transition-state theory on rev-vdW-DF2//r2SCAN+rVV10 (no better than guessing on published processes) run on Si(100)-(2×1), with one H on each dimer atom versus methylated amorphous SiO2 (a model of SiOCH), with 2.8 Si-CH3 and 1.4 OH per nm², initial uptake of SiH3(NSi2H6) with no inhibitor, precursor at 10 Pa (remark: this method missed its lab check on sticking probabilities; first steps on ideal surfaces, not a film's selectivity; one patch of a glass that a learned potential made; the slab may have a lower form; this approach missed its lab check on selectivity) finished: log₁₀[r_uptake(H-terminated Si)/r_uptake(SiOCH)] at 150 °C = -9.5, log₁₀[r_uptake(H-terminated Si)/r_uptake(SiOCH)] at 250 °C = -7.6, log₁₀[r_uptake(H-terminated Si)/r_uptake(SiOCH)] at 350 °C = -6.4